First-principles data

[transition-state theory on optB88-vdW//r2SCAN+rVV10] dried amorphous SiO2, with strained, exposed Si and 1.4 free OH per nm², B2H6 adsorbed, 1.45 nm² cell (remark: not checked against measurements; one patch of a glass that a learned potential made; the slab has a lower form): Arrhenius activation energy of molecular desorption (250 °C) = 0.41 eV, log10 of the rate constant of molecular desorption in s⁻¹ (150 °C) = 9.4, log10 of the rate constant of molecular desorption in s⁻¹ (250 °C) = 10.4, log10 of the rate constant of molecular desorption in s⁻¹ (350 °C) = 11.0, log10 of the rate constant of molecular desorption in s⁻¹ (450 °C) = 11.4
[transition-state theory on r2SCAN+rVV10] amorphous TiO2 surface bearing 4.1 OH groups per nm², bis(ethylcyclopentadienyl)ruthenium adsorbed, A = 1.46 nm² per cell (remark: not checked against measurements; one patch of a glass that a learned potential made): Arrhenius activation energy of molecular desorption (250 °C) = 1.14 eV, log10 of the prefactor of molecular desorption in s⁻¹ (250 °C) = 17.5, log10 of the rate constant of molecular desorption in s⁻¹ (150 °C) = 3.9, log10 of the rate constant of molecular desorption in s⁻¹ (250 °C) = 6.6, log10 of the rate constant of molecular desorption in s⁻¹ (350 °C) = 8.3, log10 of the rate constant of molecular desorption in s⁻¹ (450 °C) = 9.5
[transition-state theory on r2SCAN+rVV10] amorphous HfO2 surface bearing 6.7 OH groups per nm², 1-hexyne adsorbed, A = 1.19 nm² per cell (remark: not checked against measurements; one patch of a glass that a learned potential made): Arrhenius activation energy of molecular desorption (250 °C) = 0.89 eV, log10 of the prefactor of molecular desorption in s⁻¹ (250 °C) = 17.1, log10 of the rate constant of molecular desorption in s⁻¹ (150 °C) = 6.5, log10 of the rate constant of molecular desorption in s⁻¹ (250 °C) = 8.5, log10 of the rate constant of molecular desorption in s⁻¹ (350 °C) = 9.9, log10 of the rate constant of molecular desorption in s⁻¹ (450 °C) = 10.9
[transition-state theory on rev-vdW-DF2//r2SCAN+rVV10] β-Si3N4(0001) surface with OH and NH densities of 6.0 and 6.0 nm⁻², respectively, bis(tert-butylimido)bis(dimethylamido)molybdenum adsorbed, A = 1.50 nm² per cell (remark: not checked against measurements; the slab has a lower form): Arrhenius activation energy of molecular desorption (250 °C) = 0.90 eV, log10 of the rate constant of molecular desorption in s⁻¹ (150 °C) = 9.5, log10 of the rate constant of molecular desorption in s⁻¹ (250 °C) = 11.6, log10 of the rate constant of molecular desorption in s⁻¹ (350 °C) = 13.0
[transition-state theory on r2SCAN+rVV10] pristine Ru(0001), bis(ethylcyclopentadienyl)ruthenium adsorbed on a full inhibitor layer of acetylacetone (enol) (bound by Hacac → C5H7O2* + ½ H2; 2.5 per nm²), less one molecule per cell,, A = 1.57 nm² per cell (remark: not checked against measurements; with estimated vibrations): Arrhenius activation energy of molecular desorption (250 °C) = 1.01 eV, log10 of the prefactor of molecular desorption in s⁻¹ (250 °C) = 18.2, log10 of the rate constant of molecular desorption in s⁻¹ (150 °C) = 6.2, log10 of the rate constant of molecular desorption in s⁻¹ (250 °C) = 8.5, log10 of the rate constant of molecular desorption in s⁻¹ (350 °C) = 10.1
[transition-state theory on optB88-vdW//r2SCAN+rVV10] pristine W(110), isopropoxodimethylaluminium adsorbed on a full inhibitor layer of acetylacetone (enol) (bound by Hacac → C5H7O2* + ½ H2; 2.7 per nm²), A = 1.48 nm² per cell (remark: not checked against measurements; with estimated vibrations): Arrhenius activation energy of molecular desorption (250 °C) = 0.59 eV, log10 of the rate constant of molecular desorption in s⁻¹ (150 °C) = 10.5, log10 of the rate constant of molecular desorption in s⁻¹ (250 °C) = 11.9, log10 of the rate constant of molecular desorption in s⁻¹ (350 °C) = 12.8
[transition-state theory on HSE06-D3(BJ)//r2SCAN+rVV10] amorphous Al2O3 surface bearing 7.2 OH groups per nm², dicarbonyl(methylcyclopentadienyl)(nitrosyl)molybdenum adsorbed on a full inhibitor layer of acetylacetone (enol) (bound by Hacac + OH* → C5H7O2* + H2O; 3.6 per nm²), A = 1.11 nm² per cell (remark: not checked against measurements; one patch of a glass that a learned potential made; the slab has a lower form; with estimated vibrations): Arrhenius activation energy of molecular desorption (250 °C) = 0.54 eV, log10 of the rate constant of molecular desorption in s⁻¹ (150 °C) = 11.4, log10 of the rate constant of molecular desorption in s⁻¹ (250 °C) = 12.7
[transition-state theory on rev-vdW-DF2//r2SCAN+rVV10] bare Cu(111), isopropoxodimethylaluminium adsorbed on a full inhibitor layer of acetylacetone (enol) (bound by Hacac → C5H7O2* + ½ H2; 2.7 per nm²), 1.48 nm² cell (remark: not checked against measurements; the inhibitors move aside, over an unknown barrier; with estimated vibrations): Arrhenius activation energy of molecular desorption (250 °C) = 1.21 eV, log10 of the rate constant of molecular desorption in s⁻¹ (150 °C) = 4.2, log10 of the rate constant of molecular desorption in s⁻¹ (250 °C) = 7.0, log10 of the rate constant of molecular desorption in s⁻¹ (350 °C) = 8.8
[transition-state theory on rev-vdW-DF2//r2SCAN+rVV10] pristine Mo(110), butanal adsorbed, A = 1.12 nm² per cell (remark: this method missed its lab check on desorption): Arrhenius activation energy of molecular desorption (250 °C) = 2.29 eV, log10 of the rate constant of molecular desorption in s⁻¹ (150 °C) = -8.6, log10 of the rate constant of molecular desorption in s⁻¹ (250 °C) = -3.4, log10 of the rate constant of molecular desorption in s⁻¹ (350 °C) = 0.1, log10 of the rate constant of molecular desorption in s⁻¹ (450 °C) = 2.7
[transition-state theory on optB88-vdW//r2SCAN+rVV10] bare TiN(100), tricarbonyl(2,3-dimethylbutadiene)ruthenium adsorbed, 1.16 nm² cell (remark: not checked against measurements): Arrhenius activation energy of molecular desorption (250 °C) = 1.48 eV, log10 of the rate constant of molecular desorption in s⁻¹ (150 °C) = 2.8, log10 of the rate constant of molecular desorption in s⁻¹ (250 °C) = 6.2, log10 of the rate constant of molecular desorption in s⁻¹ (350 °C) = 8.5, log10 of the rate constant of molecular desorption in s⁻¹ (450 °C) = 10.1
[transition-state theory on rev-vdW-DF2//r2SCAN+rVV10] clean TiC(100), MoF6 adsorbed, A = 1.21 nm² per cell (remark: not checked against measurements): Arrhenius activation energy of molecular desorption (250 °C) = 2.32 eV, log10 of the rate constant of molecular desorption in s⁻¹ (150 °C) = -9.4, log10 of the rate constant of molecular desorption in s⁻¹ (250 °C) = -4.1, log10 of the rate constant of molecular desorption in s⁻¹ (350 °C) = -0.5, log10 of the rate constant of molecular desorption in s⁻¹ (450 °C) = 2.1